When an unsupported nanowire of diameter 1.24 nm with its axis along [111], made of Ta (Im-3m) (19 atoms/cell, 300 K, I ∥ wire axis) is calculated with r2SCAN (remark: not checked against measurements; magnetic here, unlike the bulk, perhaps spuriously; functionals differ widely on its moments), the ballistic Landauer conductance at μ − EF = -0.2 eV is 11.3 G₀, the ballistic Landauer conductance at μ − EF = -0.1 eV is 10.9 G₀, the ballistic Landauer conductance at μ − EF = +0.1 eV is 11.3 G₀ and the ballistic Landauer conductance at μ − EF = +0.2 eV is 10.5 G₀.
When an unsupported nanowire of diameter 0.98 nm with its axis along [111], made of Ag (Fm-3m) (31 atoms/cell, 300 K, I ∥ wire axis) is calculated with RPBE on rescaled r2SCAN geometries (remark: not checked against measurements), the ballistic Landauer conductance is 4.82 G₀, the ballistic conductance normalised to cross-sectional area is 0.471 ×10¹⁵ S/m², the (G_bal/A)/(G_bal/A)_bulk is 0.570 and the relative conductivity σ/σ_bulk (constant-τ approximation, same τ for both) is 0.326.
We ran RPBE on rescaled r2SCAN geometries on an unsupported nanowire of diameter 0.46 nm with its axis along [110], made of Al (Fm-3m) (3 atoms/cell, 300 K, I ∥ wire axis) (remark: not checked against measurements) and found that its ballistic Landauer conductance is 5.00 G₀, its ballistic conductance normalised to cross-sectional area is 2.21 ×10¹⁵ S/m², its (G_bal/A)/(G_bal/A)_bulk is 1.53 and its relative conductivity σ/σ_bulk (constant-τ approximation, same τ for both) is 0.950.
We ran PBEsol + non-self-consistent spin-orbit coupling on rescaled r2SCAN geometries on an unsupported nanowire of diameter 0.78 nm with its axis along [100], made of ZrN (Fm-3m) (periodic Zr9N9 cell of 18 atoms, current parallel to the wire, at 300 K) (remark: not checked against measurements) and found that its ballistic Landauer conductance at μ − EF = -0.2 eV is 5.23 G₀, its ballistic Landauer conductance at μ − EF = -0.1 eV is 6.59 G₀, its ballistic Landauer conductance at μ − EF = +0.1 eV is 6.06 G₀ and its ballistic Landauer conductance at μ − EF = +0.2 eV is 8.06 G₀.
When an unsupported nanowire of diameter 0.98 nm with its axis along [100], made of TaP (I41md) (periodic Ta8P8 cell of 16 atoms, current parallel to the wire, at 300 K) is calculated with RPBE on rescaled r2SCAN geometries (remark: not checked against measurements), the ballistic Landauer conductance at μ − EF = -0.2 eV is 1.41 G₀, the ballistic Landauer conductance at μ − EF = -0.1 eV is 2.28 G₀, the ballistic Landauer conductance at μ − EF = +0.1 eV is 1.82 G₀ and the ballistic Landauer conductance at μ − EF = +0.2 eV is 4.12 G₀.
When a free-standing 0.8 nm diameter [100] nanowire of CuAl2 (I4/mcm) (21 atoms per repeat, as Al14Cu7, 300 K, current along the wire) is calculated with r2SCAN (remark: not checked against measurements), the ballistic Landauer conductance at μ − EF = -0.2 eV is 4.01 G₀, the ballistic Landauer conductance at μ − EF = -0.1 eV is 4.06 G₀, the ballistic Landauer conductance at μ − EF = +0.1 eV is 5.55 G₀ and the ballistic Landauer conductance at μ − EF = +0.2 eV is 4.96 G₀.
We ran RPBE on rescaled r2SCAN geometries on an unsupported nanowire of diameter 0.96 nm with its axis along [0001], made of Pd2Si (P-62m) (periodic Pd12Si6 cell of 18 atoms, current parallel to the wire, at 300 K) (remark: not checked against measurements) and found that its ballistic Landauer conductance at μ − EF = -0.2 eV is 5.56 G₀, its ballistic Landauer conductance at μ − EF = -0.1 eV is 6.07 G₀, its ballistic Landauer conductance at μ − EF = +0.1 eV is 4.65 G₀ and its ballistic Landauer conductance at μ − EF = +0.2 eV is 5.18 G₀.
We ran RPBE on rescaled r2SCAN geometries on a free-standing 1.97 nm diameter [110] nanowire of NiSi2 (Fm-3m) (89 atoms per repeat, as Ni30Si59, 300 K, current along the wire) (remark: not checked against measurements; the k-mesh may miscount a channel) and found that its ballistic Landauer conductance is 18.4 G₀, its ballistic conductance normalised to cross-sectional area is 0.454 ×10¹⁵ S/m², its (G_bal/A)/(G_bal/A)_bulk is 0.762 and its relative conductivity σ/σ_bulk (constant-τ approximation, same τ for both) is 0.533.
When a free-standing 0.8 nm diameter [110] nanowire of IrAl (Pm-3m) (16 atoms per repeat, as Al8Ir8, 300 K, current along the wire) is calculated with r2SCAN (remark: not checked against measurements), the ballistic Landauer conductance is 4.46 G₀, the ballistic conductance normalised to cross-sectional area is 0.682 ×10¹⁵ S/m², the (G_bal/A)/(G_bal/A)_bulk is 2.23 and the relative conductivity σ/σ_bulk (constant-τ approximation, same τ for both) is 1.63.
We ran RPBE on rescaled r2SCAN geometries on an unsupported nanowire of diameter 1.49 nm with its axis along [111], made of NiAl (Pm-3m) (periodic Al37Ni37 cell of 74 atoms, current parallel to the wire, at 300 K) (remark: not checked against measurements) and found that its ballistic Landauer conductance is 21.5 G₀, its ballistic conductance normalised to cross-sectional area is 0.916 ×10¹⁵ S/m², its (G_bal/A)/(G_bal/A)_bulk is 0.876 and its relative conductivity σ/σ_bulk (constant-τ approximation, same τ for both) is 0.612.
When an unsupported nanowire of diameter 1.5 nm with its axis along [100], made of NiSi (Pnma) (periodic Ni38Si38 cell of 76 atoms, current parallel to the wire, at 300 K) is calculated with PBEsol on rescaled r2SCAN geometries (remark: not checked against measurements; the k-mesh may miscount a channel), the ballistic Landauer conductance at μ − EF = -0.2 eV is 7.65 G₀, the ballistic Landauer conductance at μ − EF = -0.1 eV is 8.62 G₀, the ballistic Landauer conductance at μ − EF = +0.1 eV is 8.79 G₀ and the ballistic Landauer conductance at μ − EF = +0.2 eV is 7.99 G₀.
When a free-standing 0.86 nm diameter [100] nanowire of Pt (Fm-3m) (15 atoms per repeat, 300 K, current along the wire) is calculated with RPBE on rescaled PBEsol geometries (remark: not checked against measurements), the ballistic Landauer conductance at μ − EF = -0.2 eV is 6.26 G₀, the ballistic Landauer conductance at μ − EF = -0.1 eV is 5.97 G₀, the ballistic Landauer conductance at μ − EF = +0.1 eV is 4.93 G₀ and the ballistic Landauer conductance at μ − EF = +0.2 eV is 5.19 G₀.
We ran r2SCAN on an unsupported nanowire of diameter 0.44 nm with its axis along [010], made of TiSi2 (Fddd) (a shortest and c longest, Ti3Si6 per period, 9 atoms in total, 300 K, current parallel to the wire) (remark: not checked against measurements; partly reconstructed from the ideal cut; magnetic here, unlike the bulk, perhaps spuriously) and found that its ballistic Landauer conductance at μ − EF = -0.2 eV is 0.0003 G₀, its ballistic Landauer conductance at μ − EF = -0.1 eV is 0.000 G₀, its ballistic Landauer conductance at μ − EF = +0.1 eV is 0.000 G₀ and its ballistic Landauer conductance at μ − EF = +0.2 eV is 0.0006 G₀.
We ran RPBE on rescaled r2SCAN geometries on a free-standing 0.85 nm diameter [010] nanowire of TiSi (Pnma) (14 atoms per repeat, as Ti7Si7, 300 K, current along the wire) (remark: not checked against measurements) and found that its ballistic Landauer conductance is 3.55 G₀, its ballistic conductance normalised to cross-sectional area is 0.474 ×10¹⁵ S/m², its (G_bal/A)/(G_bal/A)_bulk is 1.88, its relative conductivity σ/σ_bulk (constant-τ approximation, same τ for both) is 1.25 and its majority-spin ballistic conductance fraction G_maj/(G_maj + G_min) is 55 %.
When an unsupported nanowire of diameter 1.68 nm with its axis along [100], made of Cu (Fm-3m) (69 atoms/cell, 300 K, I ∥ wire axis) is calculated with RPBE on rescaled r2SCAN geometries (remark: not checked against measurements; the k-mesh may miscount a channel), the ballistic Landauer conductance is 25.9 G₀, the ballistic conductance normalised to cross-sectional area is 0.864 ×10¹⁵ S/m², the (G_bal/A)/(G_bal/A)_bulk is 0.822 and the relative conductivity σ/σ_bulk (constant-τ approximation, same τ for both) is 0.646.
We ran PBEsol on rescaled r2SCAN geometries on an unsupported nanowire of diameter 0.97 nm with its axis along [110], made of Ir (Fm-3m) (14 atoms/cell, 300 K, I ∥ wire axis) (remark: not checked against measurements; functionals differ widely on its moments) and found that its ballistic Landauer conductance is 18.6 G₀, its ballistic conductance normalised to cross-sectional area is 1.99 ×10¹⁵ S/m², its (G_bal/A)/(G_bal/A)_bulk is 0.972, its relative conductivity σ/σ_bulk (constant-τ approximation, same τ for both) is 0.602 and its majority-spin ballistic conductance fraction G_maj/(G_maj + G_min) is 52 %.
When a free-standing 0.44 nm diameter [100] nanowire of NbAs (I41md) (3 atoms per repeat, as NbAs2, 300 K, current along the wire) is calculated with r2SCAN (remark: not checked against measurements; magnetic here, unlike the bulk, perhaps spuriously), the ballistic Landauer conductance at μ − EF = -0.2 eV is 2.01 G₀, the ballistic Landauer conductance at μ − EF = -0.1 eV is 1.81 G₀, the ballistic Landauer conductance at μ − EF = +0.1 eV is 1.02 G₀ and the ballistic Landauer conductance at μ − EF = +0.2 eV is 1.00 G₀.
When an unsupported nanowire of diameter 0.44 nm with its axis along [110], made of RhSi (P213) (periodic Rh4Si4 cell of 8 atoms, current parallel to the wire, at 300 K) is calculated with RPBE on rescaled r2SCAN geometries (remark: not checked against measurements; partly reconstructed from the ideal cut), the ballistic Landauer conductance is 1.31 G₀, the ballistic conductance normalised to cross-sectional area is 0.639 ×10¹⁵ S/m², the (G_bal/A)/(G_bal/A)_bulk is 6.15 and the relative conductivity σ/σ_bulk (constant-τ approximation, same τ for both) is 8.62.
We ran PBEsol + non-self-consistent spin-orbit coupling on rescaled r2SCAN geometries on a free-standing 1.06 nm diameter [0001] nanowire of WC (P-6m2) (24 atoms per repeat, as W12C12, 300 K, current along the wire) (remark: not checked against measurements; functionals differ widely on its moments) and found that its ballistic Landauer conductance is 9.85 G₀, its ballistic conductance normalised to cross-sectional area is 0.872 ×10¹⁵ S/m², its (G_bal/A)/(G_bal/A)_bulk is 3.65 and its relative conductivity σ/σ_bulk (constant-τ approximation, same τ for both) is 2.54.
We ran PBEsol on rescaled r2SCAN geometries on an unsupported nanowire of diameter 1.28 nm with its axis along [001], made of MoSi2 (I4/mmm) (periodic Mo25Si50 cell of 75 atoms, current parallel to the wire, at 300 K) (remark: not checked against measurements; functionals differ widely on its moments; its moments gain little, and may vanish with more k-points; the k-mesh may miscount a channel) and found that its ballistic Landauer conductance is 6.63 G₀, its ballistic conductance normalised to cross-sectional area is 0.403 ×10¹⁵ S/m², its (G_bal/A)/(G_bal/A)_bulk is 2.86 and its relative conductivity σ/σ_bulk (constant-τ approximation, same τ for both) is 1.76.
When an unsupported nanowire of diameter 0.59 nm with its axis along [001], made of Mo2N (I41/amd) (periodic Mo12N6 cell of 18 atoms, current parallel to the wire, at 300 K) is calculated with RPBE on rescaled r2SCAN geometries (remark: not checked against measurements; gapped, so only thermal carriers conduct and the value is very unsure), the ballistic Landauer conductance is 0.138 G₀, the ballistic conductance normalised to cross-sectional area is 0.0387 ×10¹⁵ S/m², the (G_bal/A)/(G_bal/A)_bulk is 0.0448 and the relative conductivity σ/σ_bulk (constant-τ approximation, same τ for both) is 0.0210.
When an unsupported nanowire of diameter 0.48 nm with its axis along [10-10], made of Os (P63/mmc) (6 atoms/cell, 300 K, I ∥ wire axis) is calculated with RPBE on rescaled r2SCAN geometries (remark: not checked against measurements), the ballistic Landauer conductance at μ − EF = -0.2 eV is 2.60 G₀, the ballistic Landauer conductance at μ − EF = -0.1 eV is 2.87 G₀, the ballistic Landauer conductance at μ − EF = +0.1 eV is 3.44 G₀ and the ballistic Landauer conductance at μ − EF = +0.2 eV is 2.64 G₀.
When a free-standing 0.76 nm diameter [0001] nanowire of MoP (P-6m2) (10 atoms per repeat, as Mo5P5, 300 K, current along the wire) is calculated with r2SCAN (remark: not checked against measurements; magnetic here, unlike the bulk, perhaps spuriously; functionals differ widely on its moments; another spin state competes), the ballistic Landauer conductance at μ − EF = -0.2 eV is 4.17 G₀, the ballistic Landauer conductance at μ − EF = -0.1 eV is 3.56 G₀, the ballistic Landauer conductance at μ − EF = +0.1 eV is 2.59 G₀ and the ballistic Landauer conductance at μ − EF = +0.2 eV is 2.64 G₀.
When a free-standing 0.46 nm diameter [2-1-10] nanowire of Co (P63/mmc) (4 atoms per repeat, 300 K, current along the wire) is calculated with PBEsol (remark: not checked against measurements), the ballistic Landauer conductance at μ − EF = -0.2 eV is 3.58 G₀, the ballistic Landauer conductance at μ − EF = -0.1 eV is 4.01 G₀, the ballistic Landauer conductance at μ − EF = +0.1 eV is 3.91 G₀ and the ballistic Landauer conductance at μ − EF = +0.2 eV is 3.05 G₀.
When a free-standing 0.57 nm diameter [100] nanowire of RuSi (Pm-3m) (6 atoms per repeat, as Ru3Si3, 300 K, current along the wire) is calculated with PBEsol + non-self-consistent spin-orbit coupling on rescaled r2SCAN geometries (remark: not checked against measurements), the ballistic Landauer conductance is 2.54 G₀, the ballistic conductance normalised to cross-sectional area is 0.775 ×10¹⁵ S/m², the (G_bal/A)/(G_bal/A)_bulk is 1.76 and the relative conductivity σ/σ_bulk (constant-τ approximation, same τ for both) is 0.743.
When an unsupported nanowire of diameter 0.58 nm with its axis along [110], made of WSi2 (I4/mmm) (periodic W3Si6 cell of 9 atoms, current parallel to the wire, at 300 K) is calculated with RPBE on rescaled r2SCAN geometries (remark: not checked against measurements; partly reconstructed from the ideal cut), the ballistic Landauer conductance is 4.27 G₀, the ballistic conductance normalised to cross-sectional area is 1.22 ×10¹⁵ S/m², the (G_bal/A)/(G_bal/A)_bulk is 9.18, the relative conductivity σ/σ_bulk (constant-τ approximation, same τ for both) is 6.86 and the majority-spin ballistic conductance fraction G_maj/(G_maj + G_min) is 58 %.
When a free-standing 0.64 nm diameter [111] nanowire of CoAl (Pm-3m) (14 atoms per repeat, as Al7Co7, 300 K, current along the wire) is calculated with r2SCAN on rescaled PBEsol geometries (remark: not checked against measurements; very sensitive to the Fermi level), the ballistic Landauer conductance at μ − EF = -0.2 eV is 1.70 G₀, the ballistic Landauer conductance at μ − EF = -0.1 eV is 1.29 G₀, the ballistic Landauer conductance at μ − EF = +0.1 eV is 3.33 G₀ and the ballistic Landauer conductance at μ − EF = +0.2 eV is 3.66 G₀.
We ran RPBE on rescaled r2SCAN geometries on an unsupported nanowire of diameter 0.66 nm with its axis along [110], made of NbP (I41md) (periodic Nb5P5 cell of 10 atoms, current parallel to the wire, at 300 K) (remark: not checked against measurements; partly reconstructed from the ideal cut) and found that its ballistic Landauer conductance is 3.42 G₀, its ballistic conductance normalised to cross-sectional area is 0.772 ×10¹⁵ S/m², its (G_bal/A)/(G_bal/A)_bulk is 11.3 and its relative conductivity σ/σ_bulk (constant-τ approximation, same τ for both) is 12.2.
We ran PBEsol on rescaled r2SCAN geometries on an unsupported nanowire of diameter 0.76 nm with its axis along [100], made of W (Im-3m) (9 atoms/cell, 300 K, I ∥ wire axis) (remark: not checked against measurements) and found that its ballistic Landauer conductance is 12.7 G₀, its ballistic conductance normalised to cross-sectional area is 2.20 ×10¹⁵ S/m², its (G_bal/A)/(G_bal/A)_bulk is 2.22 and its relative conductivity σ/σ_bulk (constant-τ approximation, same τ for both) is 1.77.
We ran RPBE on rescaled r2SCAN geometries on an unsupported nanowire of diameter 1.58 nm with its axis along [100], made of PtAl (P213) (periodic Al33Pt33 cell of 66 atoms, current parallel to the wire, at 300 K) (remark: not checked against measurements; the k-mesh may miscount a channel) and found that its ballistic Landauer conductance is 5.02 G₀, its ballistic conductance normalised to cross-sectional area is 0.193 ×10¹⁵ S/m², its (G_bal/A)/(G_bal/A)_bulk is 0.833 and its relative conductivity σ/σ_bulk (constant-τ approximation, same τ for both) is 0.490.
We ran RPBE on rescaled r2SCAN geometries on an unsupported nanowire of diameter 0.47 nm with its axis along [110], made of Al3Sc (Pm-3m) (periodic Al4Sc2 cell of 6 atoms, current parallel to the wire, at 300 K) (remark: not checked against measurements) and found that its ballistic Landauer conductance is 2.26 G₀, its ballistic conductance normalised to cross-sectional area is 0.966 ×10¹⁵ S/m², its (G_bal/A)/(G_bal/A)_bulk is 1.72 and its relative conductivity σ/σ_bulk (constant-τ approximation, same τ for both) is 0.816.
We ran r2SCAN on an unsupported nanowire of diameter 0.57 nm with its axis along [10-10], made of TaN (P-6m2) (periodic Ta6N6 cell of 12 atoms, current parallel to the wire, at 300 K) (remark: not checked against measurements; magnetic here, unlike the bulk, perhaps spuriously; not relaxed again in its lowest spin state; gapped, so only thermal carriers conduct and the value is very unsure; another spin state competes) and found that its ballistic Landauer conductance is 0.0484 G₀, its ballistic conductance normalised to cross-sectional area is 0.0148 ×10¹⁵ S/m², its (G_bal/A)/(G_bal/A)_bulk is 0.412 and its relative conductivity σ/σ_bulk (constant-τ approximation, same τ for both) is 0.109.